Computed values

Task: estimate the HSE06 result for a magnesium dopant on a gallium site next to fluorine in an interstitial position (Mg$_{Ga}$–F$_{i}$) in wurtzite GaN (minimum-energy configuration at every charge state) (remark: not checked against measurements).
Answer: CTL (-1/-2) referenced to the valence band edge, cell volume changed hydrostatically by -1.5% 1.385 eV, CTL (-1/-2) referenced to the valence band edge, cell volume changed hydrostatically by +1.5% 1.404 eV, CTL (-1/-2) referenced to the valence band edge, -2% in-plane biaxial strain on (001) 1.374 eV, CTL (-1/-2) referenced to the valence band edge, +2% in-plane biaxial strain on (001) 1.268 eV, (-1/-2) charge transition level above the VBM at -1% strain under uniaxial stress along [100], most favorable defect orientation 1.360 eV and (-1/-2) charge transition level above the VBM at +1% strain under uniaxial stress along [100], most favorable defect orientation 1.370 eV

Q: What does BEEF-vdW on rescaled rev-vdW-DF2 geometries give for interstitial H in the subsurface of Si-terminated IrSi(011) (axes b < a < c, 1.3 H atoms/nm², most stable site 2.15 to 4.3 Å deep) (remark: the same calculation in rev-vdW-DF2 missed its lab check on pure metals)?
A: The H solution energy relative to half a gas-phase H$_2$ molecule (negative if exothermic) is 0.87 eV and the ΔE relative to on-surface H is 1.11 eV.

Q: What does CCSD(T)//ωB97X-D3(BJ) give for the appearance of F⁺ from gaseous CFClBr$_2$ under electron impact (co-products: CClBr$_2$ + 2 e⁻)?
A: The thermodynamic energy threshold E$_{thr}$ at 0 K is 21.76 eV.

Task: estimate the ωB97M-V//ωB97X-D3(BJ) result for the appearance of Cl⁺ from gaseous AgCl(C$_2$H$_4$) under electron impact (co-products: Ag(C$_2$H$_4$) + 2 e⁻) (remark: not checked against measurements).
Answer: thermodynamic energy threshold E$_{thr}$ at 0 K 17.28 eV

Task: estimate the ωB97X-D3(BJ) result for gaseous SOF3 (name: trifluorooxosulfur).
Answer: S–O distance 1.414 Å, minimum center–ligand bond length r(S–F) 1.555 Å, longest S–F distance from the central atom to a ligand 1.652 Å, narrowest F–S–F angle 91 deg, widest F–S–F angle 147 deg and smallest F–S–O bond angle 105 deg

Task: estimate the rev-vdW-DF2//r2SCAN+rVV10 result for the etch reaction AlF3(s) + 2 CO(g) → AlF3(CO)2(g) of bulk AlF3 [R-3c] (remark: only r2SCAN+rVV10 has a lab check's verdict).
Answer: overall reaction energy, normalized per atom removed 1.85 eV

Task: estimate the r2SCAN-D4/SMD//B3LYP-D4 result for the aqueous reaction CH3C(O)OOH + GeH3(GeH3) → CH3COOH + GeH2(OH)(GeH3) (undissociated molecules at 1 mol/L in pure water, no explicit solvent) (remark: checked against only a few measurements).
Answer: ΔG of reaction (25 °C) -343.2 kJ/mol

Task: estimate the LAK on r2SCAN geometries result for an O atom (bonded to 1 In, 2 Ga and 1 Zn at 1.85 to 2.33 Å) in amorphous In-Ga-Zn-O (In:Ga:Zn = 1:1:2) (undefected host, quenched structure no. 3) (remark: such values missed their lab check; a learned potential made the glass).
Answer: C_Q(¹⁷O) 3.17 MHz

Task: estimate the ωB97M(2)//PBE0-D3(BJ) result for the gas-phase reaction AuMe(NCMe) → AuMe + MeCN (NCMe: acetonitrile) (remark: this method missed its lab check).
Answer: bond dissociation enthalpy, ΔH_298 113.0 kJ/mol

Q: What does optB88-vdW//r2SCAN+rVV10 give for the reaction SiH2(NEt2)2 → SiH2(NEt2)* + NEt2* (SiH2(NEt2)2 = bis(diethylamino)silane) on clean W(110) surface (supercell area of 1.13 nm²) (remark: not checked against measurements)?
A: The reaction energy to the adsorbed products, relative to the separated reactants is -3.16 eV.

Q: What does LDA on r2SCAN+rVV10 geometries give for a substrate-free HfO$_2$ film 6 cation layers thick, cut parallel to the (001) plane of the monoclinic P21/c crystal (before adsorption) (remark: not checked against measurements)?
A: The γ$_{surf}$ (mean of both faces) is 2.0 J m-2, the relative energy with the bulk monoclinic (P21/c) phase set to zero is 545.2 meV per cation and the abs. face-to-face vacuum-level offset is 0.00 eV.

Q: What does r2SCAN+rVV10 give for wurtzite-structure AlN with 18.8% cation-site occupancy by silicon and 6.25% charge-compensating metal-site vacancies (stress-free, Al$_{36}$Si$_9$N$_{48}$ SQS supercell, one configuration) (remark: not checked against measurements)?
A: The cell parameter a is 3.075 Å and the lattice parameter c is 4.941 Å.

Q: What does r2SCAN ΔSCF on HSE06 geometries give for a C atom (bonded to 2 H at 1.08 to 1.09 Å and 2 C at 1.60 Å; bonded to the added H; 0.6 Å into the 4H-SiC from the interface at the Si face (0001) of 4H-SiC) at a regular C-C bond with added H (charge -1; 0.5 Å into the 4H-SiC from the interface at the Si face (0001) of 4H-SiC) in a stack of SiO2 on the polar faces of 4H-SiC (model 4) (remark: atoms' shifts narrowly missed their lab check; one small model of the interface; the named bond stays whole, and another breaks)?
A: The C 1s core-level shift relative to the mean binding energy inside defect-free 4H-SiC is 0.99 eV.

Task: estimate the harmonic transition-state theory on RPBE//rev-vdW-DF2 result for loss of H from the side group of cyclo[C(C(CH$_3$)$_2$)CH(O)CHC(CH$_2$)CHCH]* to the surface, giving cyclo[C(C(CH$_2$)(CH$_3$))CH(O)CHC(CH$_2$)CHCH]* + H*, on Ru(0001).
Answer: log10(k$_1$/s⁻¹), forward step, T = 200 °C 12.7, log10(k$_1$/s⁻¹), forward step, T = 300 °C 12.7, log10(k$_1$/s⁻¹), forward step, T = 400 °C 12.7 and log10 of the reverse rate constant in s⁻¹ at 300 °C, per site at unit coverages 7.0

Q: What does RPBE+D4 give for diffusion of the Al self-interstitial in bulk Al3Sc (remark: the same calculation in r2SCAN missed its lab check)?
A: The migration barrier E$_m$ is 0.05 eV.

Task: estimate the transition-state theory on CCSD(T)//PBE0-D3(BJ) result for the gas-phase reaction P(NEtMe)3 + H2O → P(NEtMe)2(OH) + HNEtMe (remark: not checked against measurements; the barrier from the reactants' complex may be much higher).
Answer: log10 of the pseudo-first-order rate coefficient (s⁻¹) at 200 °C under 100 Pa of the co-reactant -13.4, log10 of the pseudo-first-order rate coefficient (s⁻¹) at 300 °C under 100 Pa of the co-reactant -10.8 and log10 of the pseudo-first-order rate coefficient (s⁻¹) at 400 °C under 100 Pa of the co-reactant -8.9

Q: What does HSE06 give for silicon in an interstitial position (Si$_{i}$) in cubic BAs (defect charge of +2) (remark: from a small supercell, whose images affect the defect strongly)?
A: The shortest Si–B distance around Si (×4) is 2.08 Å, the radial force constant k$_r$ between Si and each of its 4 nearest B neighbours is 5.2 eV/Å², the shortest Si–As distance around Si (×6) is 2.54 Å and the radial force constant k$_r$ between Si and each of its 6 nearest As neighbours is 6.0 eV/Å².

Task: estimate the HSE06 result for interstitial Ga in α-Al2O3 [R-3c] (in the lowest form on its migration path) (remark: a rival form or path lies close; not checked against measurements).
Answer: relaxation volume in charge state +3 with the Fermi level at the valence band maximum 15.8 Å3 and relaxation volume for q = +3, E$_F$ at the CBM 40.4 Å3

Q: What does r2SCAN give for Ti$_{37}$Al$_{27}$C$_{36}$, amorphous phase (spin-unpolarized) (remark: not checked against measurements; a learned potential made the glass)?
A: The ρ$_m$ is 3.90 g cm⁻³ and the density of states at the Fermi level is 0.38 states/(eV atom).

Q: What does DD-r2SCAN give for a scandium dopant on an indium site (Sc$_{In}$) in c-In$_2$O$_3$ (minimum-energy configuration at every charge state) (remark: the supercell may bias an open shell's anisotropy; not checked against measurements)?
A: The minimum dE_f/dε over defect orientations for biaxial tensile strain in the (001) plane, q = +1, E$_F$ at the VBM is -24 meV/%, the maximum dE_f/dε over defect orientations for biaxial tensile strain in the (001) plane, q = +1, E$_F$ at the VBM is 32 meV/%, the strain derivative of the defect formation energy for uniaxial stress along [110] (tensile strain positive), charge state +1, E$_F$ at the VBM, minimum over defect orientations is -12 meV/% and the upper limit over orientations of the formation energy vs. tensile strain slope, uniaxial stress along [110], charge +1, Fermi energy at the valence band edge is 20 meV/%.

Task: estimate the ωB97M-V//ωB97X-D3(BJ) result for the gas-phase dissociation Sn(OEt)⁻ → Sn⁻ + OEt (remark: not checked against measurements; a structure keeps a stray imaginary mode).
Answer: energy of dissociation at 0 K 2.87 eV

Task: estimate the RPBE result for half-Heusler MgNiBi.
Answer: unit-cell edge length a 6.3455 Å
Measurements on MgNiBi (F-43m) find a = 6.162 Å (MgAgAs type).

Q: What does ωB97M-V//ωB97X-D3(BJ) give for the gas-phase dissociation SiHFBr⁺ → SiHBr⁺ + F (remark: not checked against measurements)?
A: The energy of dissociation at 0 K is 6.14 eV.

Task: estimate the r2SCAN result for an O atom (bonded to 1 In and 2 Ga at 1.82 to 2.28 Å) in amorphous In-Ga oxide (In:Ga = 1:2) (defect-free, quenched sample 1) (remark: such values missed their lab check; a learned potential made the glass).
Answer: C_Q(¹⁷O) 5.24 MHz and electric field gradient asymmetry parameter 0.57